Simulation summary

* SiI2OC(CH3)(CHC(CH3)(O)) on CoSi2(110) terminated by both Co and Si: rev-vdW-DF2 longest intra-adsorbate C-C bond length 1.53 Å, longest intra-adsorbate C-O bond length 1.43 Å, O-Si bond length of the adsorbed species 1.65 Å, longest intra-adsorbate Si-I bond length 2.83 Å
* cyclo[CH2CH2CH2CH2CH2](ads) on Ir(100): rev-vdW-DF2 longest intra-adsorbate C-C bond length 1.55 Å
* Mo(CH2CHCH2)Cp(CO)2 adsorbed on Mo(321) precovered with 1.8 (Cp) per nm², periodic surface cell of 1.67 square nanometres: rev-vdW-DF2 (remark: an adsorbate's ring lies on the surface, and has nearly left its metal; it may split as it lands) longest intra-adsorbate C-C bond length 1.46 Å, Mo-H bond length of the adsorbed species 2.17 Å, longest intra-adsorbate C-O bond length 1.33 Å